First-principles data

aqueous H2O2 + Si(OH)3(OAl(OH)2(H2O)) reaction that gives Al(OH)2(OOH)(H2O) + Si(OH)4, undissociated solutes at 1 mol L⁻¹ in pure water, no explicit solvent molecules; LC-ωPBE-D3(BJ)/SMD//B3LYP-D4 (remark: checked against only a few measurements); Gibbs energy of reaction at 25 °C 34.5 kJ/mol
aqueous reaction HF + H16OSi10 (SMILES O[SiH]1[SiH]2[SiH2][SiH]3[SiH2][SiH]([SiH2]2)[SiH2][SiH]1[SiH2]3) → H17FOSi10 (SMILES O[SiH](F)[SiH]1[SiH2][SiH]2[SiH2][SiH2][SiH2][SiH]([SiH2]2)[SiH2]1), undissociated solutes at 1 mol L⁻¹ in pure water, no explicit solvent molecules; LC-ωPBE-D3(BJ)/SMD//B3LYP-D4 (remark: checked against only a few measurements; the continuum hydrates HF too weakly); Gibbs energy of reaction at 25 °C -76.8 kJ/mol
aqueous reaction HF + H16O2Si10 (SMILES O[Si]1(O)[SiH]2[SiH2][SiH]3[SiH2][SiH]([SiH2]2)[SiH2][SiH]1[SiH2]3) → H17FO2Si10 (SMILES O[Si](O)(F)[SiH]1[SiH2][SiH]2[SiH2][SiH2][SiH2][SiH]([SiH2]2)[SiH2]1), undissociated solutes at 1 mol L⁻¹ in pure water, no explicit solvent molecules; LC-ωPBE-D3(BJ)/SMD//B3LYP-D4 (remark: checked against only a few measurements; the continuum hydrates HF too weakly); Gibbs energy of reaction at 25 °C -92.9 kJ/mol
aq. reaction producing SiHF(SiH3)(OSiH3) + SiH4 from HF + SiH(SiH3)2(OSiH3), undissociated solutes at 1 mol L⁻¹ in pure water, no explicit solvent molecules; ωB97M-V/SMD//B3LYP-D4 (remark: checked against only a few measurements; the continuum hydrates HF too weakly); Gibbs energy of reaction at 25 °C -142.1 kJ/mol; electronic energy of reaction -136.5 kJ/mol
aq. reaction producing TiF3Cl + Ti(OH)4 from HCl + Ti(OH)3(OTiF3), undissociated solutes at 1 mol L⁻¹ in pure water, no explicit solvent molecules; ωB97M-V/C-PCM//B3LYP-D4 (remark: checked against only a few measurements); Gibbs energy of reaction at 25 °C 19.0 kJ/mol
the aqueous reaction H2O + GeF3(SiH3) → GeF3(OH) + SiH4, undissociated molecules at 1 mol/L in pure water, no explicit solvent; PBE0-D3(BJ)/SMD//B3LYP-D4 (remark: checked against only a few measurements); Gibbs energy of reaction at 25 °C 13.8 kJ/mol
aq. reaction producing SiF2(OH)(ONH2) + SiH3(OH) from NH2OH + SiF2(OH)(OSiH3), undissociated solutes at 1 mol L⁻¹ in pure water, no explicit solvent molecules; r2SCAN-D4/SMD//B3LYP-D4 (remark: checked against only a few measurements); Gibbs energy of reaction at 25 °C 18.4 kJ/mol
aqueous HCl + Mo(O)2(OH)(OMo(O)2(OH)) reaction that gives Mo(O)2Cl(OH) + Mo(O)2(OH)2, undissociated solutes at 1 mol L⁻¹ in pure water, no explicit solvent molecules; PBE0-D3(BJ)/SMD//B3LYP-D4 (remark: checked against only a few measurements); Gibbs energy of reaction at 25 °C -12.9 kJ/mol
aqueous NH3 + Si(NH2)3(N(SiH3)2) reaction that gives Si(NH2)4 + SiH3(NHSiH3), undissociated solutes at 1 mol L⁻¹ in pure water, no explicit solvent molecules; ωB97M-V/C-PCM//B3LYP-D4 (remark: checked against only a few measurements); Gibbs energy of reaction at 25 °C 11.5 kJ/mol
aq. reaction producing HCl + Si(OH)(SiH3)3 from H2O + SiCl(SiH3)3, undissociated solutes at 1 mol L⁻¹ in pure water, no explicit solvent molecules; ωB97M-V/C-PCM//B3LYP-D4 (remark: checked against only a few measurements); Gibbs energy of reaction at 25 °C 15.8 kJ/mol
aqueous reaction H11N7Si4 (SMILES N[Si]12N[SiH]3N[SiH](N[SiH](N3)N1)N2) + H2O → H13N7OSi4 (SMILES N[SiH]1N[SiH]2N[SiH](N1)N[Si](N)(O)N2), undissociated solutes at 1 mol L⁻¹ in pure water, no explicit solvent molecules; r2SCAN-D4/SMD//B3LYP-D4 (remark: checked against only a few measurements); Gibbs energy of reaction at 25 °C -91.8 kJ/mol
aqueous H2O + Sn(OH)2(CH3)(OSn(OH)3) reaction that gives Sn(OH)3(CH3) + Sn(OH)4, undissociated solutes at 1 mol L⁻¹ in pure water, no explicit solvent molecules; LC-ωPBE-D3(BJ)/SMD//B3LYP-D4 (remark: checked against only a few measurements); Gibbs energy of reaction at 25 °C -6.7 kJ/mol
reaction H3PO4 + Si(OH)(SiH3)3 → Si(OH)(SiH3)2(OP(O)(OH)2) + SiH4 in aqueous solution, undissociated solutes at 1 mol L⁻¹ in pure water, no explicit solvent molecules; LC-ωPBE-D3(BJ)/SMD//B3LYP-D4 (remark: checked against only a few measurements); Gibbs energy of reaction at 25 °C -85.4 kJ/mol
aq. reaction producing CH3COOH + Si(OH)3(OAsH2) from CH3C(O)OOH + Si(OH)3(AsH2), undissociated solutes at 1 mol L⁻¹ in pure water, no explicit solvent molecules; ωB97M-V/SMD//B3LYP-D4 (remark: checked against only a few measurements); Gibbs energy of reaction at 25 °C -401.5 kJ/mol; electronic energy of reaction -407.9 kJ/mol
aqueous reaction H3PO4 + Zn(OH)(OGa(OH)2(H2O))(H2O)2 → Zn(OH)(OP(O)(OH)2)(H2O)2 + Ga(OH)3(H2O), undissociated solutes at 1 mol L⁻¹ in pure water, no explicit solvent molecules; ωB97M-V/C-PCM//B3LYP-D4 (remark: checked against only a few measurements); Gibbs energy of reaction at 25 °C 27.5 kJ/mol
the aqueous reaction HF + SiF3(SiH3) → SiF4 + SiH4, undissociated molecules at 1 mol/L in pure water, no explicit solvent; ωB97M-V/C-PCM//B3LYP-D4 (remark: checked against only a few measurements); Gibbs energy of reaction at 25 °C -133.7 kJ/mol